According to PBE+D3(BJ), an arsenic dopant on a selenium site (As<sub>Se</sub>) (site 2 of 3) in Ga<sub>4</sub>TeSe<sub>3</sub> (P3m1) (As doping level: 8.33%) (remark: doubtful) has a lattice constant c of 15.95 Å.
At the DFT-PBEsol level, a nitrogen-for-oxygen substitution (6-fold site) in strontium hafnium ruthenium oxide Sr2HfRuO6 (#87) (x_N = 16.7%) (remark: doubtful) shows a lattice constant c of 8.075 Å.
At the DFT-PBE level, In substituting for Ge (4-fold site) in BaZrAl4Ge4 (P2/m) (25% In) (remark: doubtful) shows a lattice constant c of 7.449 Å.
At the DFT-PBE level, SrFeNO<sub>2</sub> (P4/mmm) (remark: doubtful) shows a lattice constant c of 3.585 Å.
According to DFT-PBE, an indium dopant on an iridium site (In<sub>Ir</sub>) (site 1 of 3) in Ir<sub>6</sub>Pt (R-3m) (In doping level: 16.7%) (remark: doubtful) has a lattice constant c of 47.28 Å.
At the DFT-PBEsol level, K<sub>6</sub>CSe (C2/m) (remark: doubtful) shows a lattice constant c of 14.55 Å.
According to rev-vdW-DF2, Sb substituting for Te (next to 3 W) in WMoTe4 (P-6m2) (1 in 16) (remark: doubtful) has a lattice constant c of 13.99 Å.
According to DFT-PBE, a boron dopant on a silicon site (B<sub>Si</sub>) in TaSiC<sub>2</sub> (R3m) (1-in-7 replacement) (remark: doubtful) has a lattice constant c of 16.55 Å, a mean distance from the doped site to its 4 nearest neighbours of 1.789 Å and a change in volume per atom of -2.102 %.